## InGaZnO4 (amorphous), O atom (bonded to 3 In and 1 Ga; 3.39 Å from the defect) at an O vacancy holding one H (charge -1; as H on metal; the missing O was bonded to 1 In, 1 Ga and 1 Zn; nearest metals Ga at 1.7 Å, Zn at 1.7 Å, In at 2.4 Å, Ga at 2.6 Å and In at 2.9 Å)
HSE06 on r2SCAN geometries results
remark: such values missed their lab check; a learned potential made the glass; it may ionize in a larger cell; metals trap two of the electrons, and in HSE06 such forms are almost never as stable as charge +1; the sign means little, as η is near 1
NQCC C_Q for ¹⁷O: -2.33 MHz

## amorphous 1:3:2 indium-gallium-zinc oxide, O atom (bonded to 3 Ga; 2.09 Å from the defect) at an O vacancy with one H 3.9 Å away (charge -1; as H on metal; the missing O was bonded to 1 Ga and 3 Zn; the metals nearest to the vacant site are Ga at 1.6 Å, Zn at 1.6 Å, Ga at 2.0 Å, Ga at 3.2 Å and Ga at 3.3 Å)
HSE06 on r2SCAN geometries results
remark: such values missed their lab check; a learned potential made the glass; it may ionize in a larger cell; metals trap two of the electrons, and in HSE06 such forms are almost never as stable as charge +1
NQCC C_Q for ¹⁷O: 5.24 MHz

## amorphous indium-gallium oxide (3:1 In:Ga), O atom (bonded to 3 In and 1 Ga; 3.47 Å from the defect) at an O vacancy holding two H (charge +2; as one H on metal and a hydroxyl; the missing O was bonded to 4 In; nearest metals In at 2.2 Å, In at 2.2 Å, In at 2.2 Å, In at 2.7 Å and In at 3.8 Å)
DFT-r2SCAN results
remark: such values missed their lab check; a learned potential made the glass
NQCC C_Q for ¹⁷O: -1.77 MHz
η (EFG): 0.89

## amorphous In-Zn oxide (In:Zn = 5:1), O atom (bonded to 2 In and 1 Zn; 2.27 Å from the defect) at interstitial H (charge -1; as a hydroxyl; nearest metals Zn at 2.6 Å, In at 2.6 Å, In at 2.7 Å, In at 2.8 Å and In at 2.8 Å)
DFT-r2SCAN results
remark: such values missed their lab check; a learned potential made the glass; it may ionize in a larger cell; metals trap two of the electrons, and in HSE06 such forms are almost never as stable as charge +1; includes a lasting rearrangement of the glass
NQCC C_Q for ¹⁷O: 2.42 MHz
η (EFG): 0.53

## amorphous Ga-Zn oxide (Ga:Zn = 5:1), O atom (bonded to 3 Ga; 3.45 Å from the defect) at an O vacancy holding one H (charge -1; as H on metal; the missing O was bonded to 2 Ga and 1 Zn; nearest metals Ga at 1.4 Å, Ga at 1.8 Å, Zn at 2.8 Å, Ga at 3.2 Å and Ga at 3.3 Å)
HSE06 on r2SCAN geometries results
remark: such values missed their lab check; a learned potential made the glass; metals trap two of the electrons
NQCC C_Q for ¹⁷O: 5.40 MHz

## amorphous In-Ga oxide (In:Ga = 1:5), O atom (bonded to 3 Ga; 2.92 Å from the defect) at an O vacancy holding one H (charge -1; as H on metal; the missing O was bonded to 3 Ga; nearest metals Ga at 1.8 Å, Ga at 1.8 Å, Ga at 2.6 Å, Ga at 3.4 Å and Ga at 3.5 Å)
LAK on r2SCAN geometries results
remark: such values missed their lab check; a learned potential made the glass; metals trap two of the electrons, and in HSE06 such forms are almost never as stable as charge +1; includes a lasting rearrangement of the glass
NQCC C_Q for ¹⁷O: 5.48 MHz

## In2O3 (amorphous), O atom (bonded to 4 In; 2.98 Å from the defect) at an O vacancy (charge +2; the missing O was bonded to 4 In; nearest metals In at 2.3 Å, In at 2.5 Å, In at 2.5 Å, In at 2.7 Å and In at 3.7 Å)
LAK on r2SCAN geometries results
remark: such values missed their lab check; a learned potential made the glass
NQCC C_Q for ¹⁷O: 1.79 MHz

## Ga2O3 (amorphous), O atom (bonded to 3 Ga; 2.61 Å from the defect) at an O vacancy with one H 2.9 Å away (charge -1; as H on metal; the missing O was bonded to 3 Ga; the metals nearest to the vacant site are Ga at 1.3 Å, Ga at 1.6 Å, Ga at 2.6 Å, Ga at 3.5 Å and Ga at 3.5 Å)
DFT-r2SCAN results
remark: such values missed their lab check; a learned potential made the glass; metals trap two of the electrons
NQCC C_Q for ¹⁷O: 6.40 MHz
η (EFG): 0.39